First-principles data

Q: What does r2SCAN+rVV10 give for the reaction SiH2* → SiH* + H* (decomposition of an adsorbed fragment; the group's H moves to a surface Si atom that is two bonds from its site) bridging the two atoms of one dimer (Si and Si) on otherwise clean Si(001)-2×1, with one Ge atom in the nearest like top site that isn't bonded to the site (2.36 nm² cell)?
A: The d(H–Si) at the TS (bond formed) is 1.66 Å, the R(Si-H) in the transition-state geometry, bond broken is 2.05 Å and the lower bound on the imaginary mode frequency at the first-order saddle point is 830 cm-1.

Q: What does r2SCAN+rVV10 give for the reaction C(CH3)3* → H* + CH2C(CH3)2(g) (β-hydride elimination; the group's β H atom goes to a surface Si atom that is two bonds from its site) at the two atoms of one dimer (Si-C(CH3)3 and Si-H) on Si(001)-(2×1) with no spectator adsorbates around the reaction site (2.36 nm² slab cell)?
A: The d(H–Si) at the TS (bond formed) is 1.56 Å, the R(C-H) in the transition-state geometry, bond broken is 1.96 Å, the TS bond length of the shorter of the two Si–C bonds that are cleaved is 2.13 Å, the transition-state interatomic distance of the Si–C bond broken in the reaction, larger of two values is 2.91 Å and the lower bound on the imaginary mode frequency at the first-order saddle point is 552 cm-1.